Q: What does r2SCAN meta-GGA give for Fe₃Mn₁₃ in Amm2?
A: The heat of formation is 0.04 eV atom⁻¹.

Q: What does r2SCAN meta-GGA give for HfScSn in P6₃/mmc?
A: The heat of formation is -0.45 eV atom⁻¹.

Q: What does r2SCAN meta-GGA give for LiZr4Te8 in C2/m?
A: The heat of formation is -1.10 eV atom⁻¹.

Q: What does r2SCAN meta-GGA give for Cr₄V₃ in R3m?
A: The heat of formation is 0.03 eV atom⁻¹.

Task: estimate the r2SCAN meta-GGA result for Ag2CdSiTe2Se2 in C2.
Answer: heat of formation -0.32 eV atom⁻¹

Task: estimate the r2SCAN meta-GGA result for Ga₂RuSc in P2₁/m.
Answer: heat of formation -0.61 eV atom⁻¹

Q: What does r2SCAN meta-GGA give for Al₆Co₅Mn in Cmmm?
A: The heat of formation is -0.47 eV atom⁻¹.

Task: estimate the HSE06+D3 result for Cu₂GeSSe₂ in Cmc2₁.
Answer: heat of formation -0.33 eV atom⁻¹